First-principles data

Formula & System & Method & Remark & Result \\
\hline
amorphous GaZnO_x (Ga/Zn = 2/1) & Ga atom (bonded to 4 O; 2.99 Å from the defect) at interstitial H (charge -1; as a hydroxyl; nearest metals Ga at 2.5 Å, Zn at 2.5 Å, Zn at 2.5 Å, Ga at 3.0 Å and Ga at 3.0 Å) & r2SCAN meta-GGA & not checked against measurements; a learned potential made the glass; metals trap two of the electrons; includes a lasting rearrangement of the glass; without the cell's charged background, about 0.2 eV higher per unit of positive charge; with the core hole its sign may differ & Ga 1s binding energy shift in the initial-state approximation, relative to the Ga mean in the pristine film -0.32 eV; ΔE$_{B}$(Ga 1s, initial state) with respect to the same site in the defect-free cell 0.03 eV \\
V_O–N complex near the a-Al$_{2}$O$_{3}$/β-Ga$_{2}$O$_{3}$($\bar{2}$01) interface & 1.1 Å into the amorphous Al2O3 from interface 1 & r2SCAN meta-GGA & one site in one model; the glass itself may hold the carrier; the same calculation in HSE06 missed its lab check & (+2/0) charge transition level above the VBM of β-Ga$_{2}$O$_{3}$ 0.92 eV \\